Computed values

| crystal | system | theory | remark | minimum Cu–Cu bond length [angstrom] | longest Cu–Cu bond [angstrom] | bond length between surface Cu and adsorbate Cl [angstrom] |
|---|---|---|---|---|---|---|
| pristine Cu(100) | surface Cu atom (bonded to 8 Cu, and to Cl of the adsorbate; level with the adsorbate-free surface's top heavy atom; one of 4 alike) beside the adsorbed product of the step SiH2Cl2 → SiH2Cl* + Cl*, coverage 0.99 per nm² | r²SCAN+rVV10 | the product may have lower forms | 2.46 | 2.57 | 2.47 |